Calculated properties

crystal, space group, case, method, remark, result
Zr3Nb3C2N4, P4mm, "neutral V_{Zr} (site 3 of 3), 48-atom supercell, referenced to the pure elements", SevenNet-0 (machine-learned potential), -, defect formation energy 3.6 eV
Zr3CuAl3Ge2, P-62m, -, HSE, -, density of states within about 0.4 eV of the Fermi level 0.257 states/eV per atom
Ti2GaN(11-20) surface, R3m, film 4.4 angstroms in thickness, HSE, -, density of states within about 0.2 eV of the Fermi level 0.267 states/eV per atom
PdNi2Sn4, C2/m, -, r2SCAN+rVV10, doubtful: it includes the strain energy of another functional's geometry, energy of formation -0.3 eV/atom
Ni3Cu, Pmm2, "Au substituting for Ni (site 1 of 3), 1 in 24", r²SCAN, -, density of states within about 0.4 eV of the Fermi level 1.060 states/eV per atom; spin polarisation near the Fermi level -69.17 %; net spin moment of the cell 14.63 μB; largest spin moment on one atom 0.755 μB
CaMg5Ag2(100) surface, Immm, film 5.4 angstroms in thickness, PET-OMat-S (machine-learned potential), -, surface energy 0.7 J/m2
Sr2Mg5In3, P-4m2, "neutral In_{Mg} (site 4 of 4), 30-atom supercell, referenced to the pure elements", PET-MAD-S 1.6 (machine-learned potential), -, defect formation energy -0.8 eV
Ru3RhAl4(110) surface, P4/mmm, film 10.5 angstroms in thickness, LDA, -, density of states within about 0.2 eV of the Fermi level 0.800 states/eV per atom
PbO2(001) surface, C2/m, film 8.4 angstroms in thickness, HISS, doubtful: it includes the strain energy of another functional's geometry, surface energy 0.9 J/m2
Ti2Si2MoC5, R3m, "Ga_{Si} (site 2 of 2), on 1 of 8 sublattice sites", HSE, -, density of states within about 0.4 eV of the Fermi level 0.220 states/eV per atom
Mo2Cr3Fe, R-3m, "Pb_{Mo}, on 1 of 8 sublattice sites", mTASK, doubtful, density of states within about 0.4 eV of the Fermi level 0.851 states/eV per atom; spin polarisation near the Fermi level 3.60 %; net spin moment of the cell 12.39 μB; largest spin moment on one atom 2.720 μB
GaI2, C2, -, HSE, -, lattice constant a 11.10 Å; lattice constant c 7.266 Å
AlB2P2Sb, P3m1, -, HSE, -, volume 17 Å³/atom
Ta2W(001) surface, Cmcm, film 9.2 angstroms in thickness, r2SCAN+SOC, -, density of states within about 0.2 eV of the Fermi level 0.904 states/eV per atom
Au2Cu8Ge, C2/m, "(110) surface, 9.6 Å film", HISS, -, work function 4.4 eV
Al4PAsSb2(11-20) surface, P3m1, film 10.3 angstroms in thickness, HSE, -, electron affinity 3.7 eV